pristine Pt(111), Cl atom (bonded to 3 Pt of the surface; one of 2 alike) of the adsorbed product of the step WCl4* → WCl3* + Cl* (earlier: WCl5 dissociates at its bond to Cl), surface coverage 0.94 nm⁻² by r2SCAN+rVV10 (remark: the program warned about the relaxation's electronic state; the product may have lower forms) => d_min(Cl_ads–Pt_surf) 2.46 Å, max. Cl-Pt bond length (adsorbate-substrate) 2.50 Å, height along the surface normal, measured from the adsorbate-free slab's topmost heavy atom 1.8 Å